Crystal; Symmetry; System; Functional; Remark; Product ρλ of resistivity and mean free path (constant mean free path, along a) [×10⁻¹⁶ Ω m²]; Product ρλ of resistivity and mean free path (constant mean free path, along c) [×10⁻¹⁶ Ω m²]; Product ρλ of resistivity and mean free path (constant mean free path, from the conductivity's mean over directions) [×10⁻¹⁶ Ω m²]
Ba5Sn3; I4/mcm; r2SCAN structure; r²SCAN + spin-orbit coupling; its Fermi surface is small, so slight doping could change this greatly; 144; 390; 183